Computed values

compound & system & functional & result \\
\hline
transition structure of aqueous Hf-O bond scission by water in the HfF$_3$-OHf(OH)$_3$ cluster representing HfO$_2$ & 3 further explicit waters, in pure water, hydrolysis; at this point: Hf-O breaks & ωB97M-V/SMD//B3LYP-D4 & Hf-O Wiberg bond order (bond to the leaving group) 0.06; charge of the central Hf in Knizia's intrinsic atomic orbital scheme 1.89 e; intrinsic atomic orbital (IAO) charge of the departing oxygen -0.84 e \\
first-formed intermediate in the aqueous reaction of HF$_2$⁻ with the HfO$_2$ model cluster Hf(OH)F$_2$-OHf(OH)$_3$ that breaks the hafnium–oxygen bond & 3 further explicit waters, etchant at 1 mol/L, a path on which the metal first binds the new group; at this point: with the bond whole and a new group other than water on the metal & ωB97M-V/SMD//B3LYP-D4 & Hf-O Wiberg bond order (bond to the leaving group) 0.49; charge of the central Hf in Knizia's intrinsic atomic orbital scheme 1.84 e; intrinsic atomic orbital (IAO) charge of the departing oxygen -0.82 e \\
the second transition state in the aqueous cleavage of the Hf-O bond of Hf(OH)3-OHf(OH)3 (a cluster model of HfO2) by F⁻ & 6 further explicit waters, etchant at 1 mol/L, a path on which the metal first binds the new group; at this point: Hf-O breaks & ωB97M-V/SMD//B3LYP-D4 & Hf-O Wiberg bond order (bond to the leaving group) 0.10; charge of the central Hf in Knizia's intrinsic atomic orbital scheme 1.75 e; intrinsic atomic orbital (IAO) charge of the departing oxygen -0.84 e \\
transition state in the aqueous cleavage of the Hf-O bond of Hf(OH)3-OZr(OH)3 (a cluster model of doped or mixed HfO2) by water & 3 further explicit waters, in pure water, hydrolysis; at this point: Hf-O breaks & ωB97M-V/SMD//B3LYP-D4 & Hf-O Wiberg bond order (bond to the leaving group) 0.09 \\
second intermediate in the aqueous cleavage of the Hf-O bond of HfF3-OSi(OH)3 (a cluster model of a silicate of Hf) by HF & 3 further explicit waters, etchant at 1 mol/L, a path on which the metal first binds the new group; at this point: with the bond whole and a new group other than water on the metal & ωB97M-V/SMD//B3LYP-D4 & Hf-O Wiberg bond order (bond to the leaving group) 0.34; intrinsic atomic orbital (IAO) charge of the departing oxygen -0.86 e \\
the third transition state in the aqueous cleavage of the Hf-O bond of Hf(OSiH3)2(OH)-OSiH3 (a cluster model of a silicate of Hf) by HF2⁻ & 3 further explicit waters, etchant at 1 mol/L, a path on which the metal first binds the new group; at this point: H transfer & ωB97M-V/SMD//B3LYP-D4 & Hf-O Wiberg bond order (bond to the leaving group) 0.41; charge of the central Hf in Knizia's intrinsic atomic orbital scheme 1.73 e; intrinsic atomic orbital (IAO) charge of the departing oxygen -0.93 e \\